Calculated properties

Crystal, Case, Method, Remark, Result
reduced-density amorphous InGaZnO4 (ρ = 5.53 g cm⁻³), "Ga atom (bonded to 4 O; 3.80 Å from the defect) at interstitial H (charge +1; as a hydroxyl; nearest metals In at 2.7 Å, In at 2.8 Å, In at 3.0 Å, Ga at 3.2 Å and Ga at 3.3 Å)", LAK on r2SCAN geometries, such values missed their lab check; a learned potential made the glass; includes a lasting rearrangement of the glass, NQCC C_Q for Ga-71 14.5 MHz
amorphous In-Ga-O with In:Ga = 1:2, "Ga atom (bonded to 5 O; 3.33 Å from the defect) at interstitial H (charge -1; as H on metal; nearest metals Ga at 1.5 Å, Ga at 2.5 Å, Ga at 3.0 Å, Ga at 3.1 Å and Ga at 3.3 Å)", DFT (r2SCAN), such values missed their lab check; a learned potential made the glass; usually not the lowest form at this charge, NQCC C_Q for Ga-71 -19.5 MHz; asymmetry parameter η of the electric field gradient tensor 0.82
amorphous Ga-Zn-O with Ga:Zn = 5:1, "Ga atom (bonded to 4 O at 1.79 to 1.91 Å), pristine structure from quench run 6", r2SCAN with semicore states, such values missed their lab check; a learned potential made the glass, NQCC C_Q for Ga-71 15.7 MHz
"amorphous multicomponent oxide with In, Ga and Zn cations in a mole ratio of 2:3:1", "Ga atom (bonded to 4 O; 2.26 Å from the defect) at interstitial H (charge -1; as H on metal; nearest metals Ga at 1.6 Å, Ga at 2.3 Å, Ga at 2.5 Å, Ga at 2.7 Å and Ga at 3.0 Å)", HSE06 on r2SCAN geometries, "such values missed their lab check; a learned potential made the glass; usually not the lowest form at this charge; the sign means little, as η is near 1", NQCC C_Q for Ga-71 -10.3 MHz
"amorphous multicomponent oxide with In, Ga and Zn cations in a mole ratio of 3:2:1", "Ga atom (bonded to 4 O; to 5 O without the defect; 2.38 Å from the defect) at an O vacancy holding one H (charge +1; as H on metal; the missing O was bonded to 3 In and 1 Ga; nearest metals In at 2.1 Å, In at 2.3 Å, In at 2.3 Å, Ga at 2.4 Å and Ga at 3.7 Å)", LAK on r2SCAN geometries, such values missed their lab check; a learned potential made the glass, NQCC C_Q for Ga-71 20.3 MHz
"amorphous multicomponent oxide with In, Ga and Zn cations in a mole ratio of 1:4:1", "Ga atom (bonded to 4 O at 1.82 to 1.88 Å) (the highest in coupling of 3 such), pristine structure from quench run 4", LAK on r2SCAN geometries, such values missed their lab check; a learned potential made the glass, NQCC C_Q for Ga-71 17.6 MHz
amorphous In-Ga oxide (In:Ga = 1:5), "Ga atom (bonded to 5 O; 3.50 Å from the defect) at interstitial H (charge -1; as H on metal; nearest metals Ga at 1.5 Å, Ga at 3.0 Å, Ga at 3.0 Å, Ga at 3.2 Å and Ga at 3.3 Å)", LAK on r2SCAN geometries, such values missed their lab check; a learned potential made the glass; usually not the lowest form at this charge, NQCC C_Q for Ga-71 -9.0 MHz
"amorphous multicomponent oxide with In, Ga and Zn cations in a mole ratio of 1:3:6", "Ga atom (bonded to 4 O; 3.72 Å from the defect) at interstitial H (charge -1; as a hydroxyl; nearest metals Zn at 2.3 Å, Zn at 2.4 Å, Ga at 2.6 Å, Zn at 2.6 Å and In at 3.0 Å)", DFT (r2SCAN), "such values missed their lab check; a learned potential made the glass; metals trap two of the electrons, and in HSE06 such forms are almost never as stable as charge +1; includes a lasting rearrangement of the glass; the sign means little, as η is near 1", NQCC C_Q for Ga-71 -7.6 MHz; asymmetry parameter η of the electric field gradient tensor 0.92
amorphous Ga-Zn-O with Ga:Zn = 2:1, "Ga atom (bonded to 4 O; 3.28 Å from the defect) at an O vacancy (charge +2; the missing O was bonded to 2 Ga and 1 Zn; nearest metals Zn at 1.8 Å, Ga at 2.1 Å, Ga at 2.6 Å, Zn at 3.0 Å and Ga at 3.3 Å)", LAK on r2SCAN geometries, such values missed their lab check; a learned potential made the glass, NQCC C_Q for Ga-71 -12.7 MHz
amorphous In-Ga oxide (In:Ga = 2:1), "Ga atom (bonded to 4 O; 3.46 Å from the defect) at interstitial H (charge -1; as H on metal; nearest metals In at 1.8 Å, In at 2.3 Å, Ga at 2.5 Å, In at 3.2 Å and Ga at 3.5 Å)", LAK on r2SCAN geometries, such values missed their lab check; a learned potential made the glass; usually not the lowest form at this charge, NQCC C_Q for Ga-71 -17.4 MHz
amorphous In-Ga-O with In:Ga = 1:1, "Ga atom (bonded to 4 O; 3.93 Å from the defect) at an O vacancy with one H 3.4 Å away (charge -1; as H on metal; the missing O was bonded to 3 In and 1 Ga; the metals nearest to the vacant site are In at 1.5 Å, In at 2.0 Å, Ga at 2.2 Å, In at 3.3 Å and Ga at 3.6 Å)", HSE06 on r2SCAN geometries, "such values missed their lab check; a learned potential made the glass; metals trap two of the electrons, and in HSE06 such forms are almost never as stable as charge +1", NQCC C_Q for Ga-71 -11.5 MHz
amorphous Ga-Zn-O with Ga:Zn = 1:1, "Ga atom (bonded to 4 O at 1.79 to 1.93 Å), pristine structure from quench run 3", LAK on r2SCAN geometries, such values missed their lab check; a learned potential made the glass, NQCC C_Q for Ga-71 24.6 MHz
amorphous In-Ga-Zn oxide (In:Ga:Zn = 1:3:2), "Ga atom (bonded to 4 O; 3.41 Å from the defect) at an O vacancy (charge +2; the missing O was bonded to 1 In, 2 Ga and 1 Zn; nearest metals In at 2.1 Å, Zn at 2.3 Å, Ga at 2.4 Å, Ga at 2.4 Å and In at 2.8 Å)", DFT (r2SCAN), such values missed their lab check; a learned potential made the glass, NQCC C_Q for Ga-71 -14.5 MHz; asymmetry parameter η of the electric field gradient tensor 0.78
amorphous Ga2O3, "Ga atom (bonded to 5 O; 2.93 Å from the defect) at interstitial H (charge -1; as H on metal; nearest metals Ga at 1.6 Å, Ga at 1.8 Å, Ga at 2.8 Å, Ga at 2.9 Å and Ga at 3.0 Å)", HSE06 on r2SCAN geometries, such values missed their lab check; a learned potential made the glass; usually not the lowest form at this charge, NQCC C_Q for Ga-71 29.1 MHz
"amorphous multicomponent oxide with In, Ga and Zn cations in a mole ratio of 1:1:2", "Ga atom (bonded to 4 O; 3.49 Å from the defect) at an O vacancy (charge +2; the missing O was bonded to 1 Ga and 2 Zn; nearest metals Zn at 2.4 Å, Zn at 2.5 Å, Ga at 3.0 Å, Zn at 3.1 Å and Ga at 3.3 Å)", HSE06 on r2SCAN geometries, such values missed their lab check; a learned potential made the glass, NQCC C_Q for Ga-71 19.9 MHz
"amorphous multicomponent oxide with In, Ga and Zn cations in a mole ratio of 1:2:1", "Ga atom (bonded to 4 O; to 5 O without the defect; 2.07 Å from the defect) at an O vacancy with two H 2.2 and 4.7 Å away (charge +2; as one H on metal and a hydroxyl; the missing O was bonded to 2 In, 1 Ga and 1 Zn; the metals nearest to the vacant site are Zn at 2.0 Å, Ga at 2.1 Å, In at 2.5 Å, In at 2.9 Å and Ga at 3.2 Å)", HSE06 on r2SCAN geometries, such values missed their lab check; a learned potential made the glass, NQCC C_Q for Ga-71 14.1 MHz
"amorphous multicomponent oxide with In, Ga and Zn cations in a mole ratio of 2:1:2", "Ga atom (bonded to 5 O at 1.87 to 2.01 Å), pristine structure from quench run 7", r2SCAN with semicore states, such values missed their lab check; a learned potential made the glass, NQCC C_Q for Ga-71 12.5 MHz
"amorphous multicomponent oxide with In, Ga and Zn cations in a mole ratio of 2:1:3", "Ga atom (bonded to 4 O; 2.44 Å from the defect) at interstitial H (charge +1; as a hydroxyl; nearest metals Zn at 2.4 Å, Ga at 2.4 Å, In at 2.4 Å, Zn at 2.6 Å and In at 2.7 Å)", HSE06 on r2SCAN geometries, "such values missed their lab check; a learned potential made the glass; includes a lasting rearrangement of the glass; the sign means little, as η is near 1", NQCC C_Q for Ga-71 -17.2 MHz
"amorphous multicomponent oxide with In, Ga and Zn cations in a mole ratio of 5:1:3", "Ga atom (with a share of the trapped electrons; neighbours O at 1.81, 1.86 and 1.89 Å; nearest metal In at 2.66 Å; 2.52 Å from the defect) at an O vacancy holding one H (charge -1; as H on metal; the missing O was bonded to 1 In, 1 Ga and 1 Zn; nearest metals Zn at 1.5 Å, In at 2.1 Å, Ga at 2.5 Å, Zn at 3.3 Å and Zn at 3.4 Å)", HSE06 on r2SCAN geometries, "such values missed their lab check; a learned potential made the glass; it may ionize in a larger cell; metals trap two of the electrons, and in HSE06 such forms are almost never as stable as charge +1", NQCC C_Q for Ga-71 -15.4 MHz; asymmetry parameter η of the electric field gradient tensor 0.73
amorphous Ga-Zn oxide (Ga:Zn = 1:2), "Ga atom (bonded to 5 O; 3.25 Å from the defect) at an O vacancy holding two H (charge 0; as two H on metals; the missing O was bonded to 4 Zn; nearest metals Zn at 1.6 Å, Zn at 1.8 Å, Zn at 2.3 Å, Zn at 2.6 Å and Zn at 3.4 Å)", LAK on r2SCAN geometries, such values missed their lab check; a learned potential made the glass, NQCC C_Q for Ga-71 26.4 MHz
"amorphous multicomponent oxide with In, Ga and Zn cations in a mole ratio of 10:1:1", "Ga atom (bonded to 4 O; 3.18 Å from the defect) at interstitial H (charge -1; as H on metal; nearest metals In at 1.8 Å, In at 2.8 Å, Zn at 2.9 Å, Ga at 3.2 Å and In at 3.2 Å)", LAK on r2SCAN geometries, such values missed their lab check; a learned potential made the glass; usually not the lowest form at this charge; includes a lasting rearrangement of the glass, NQCC C_Q for Ga-71 -10.2 MHz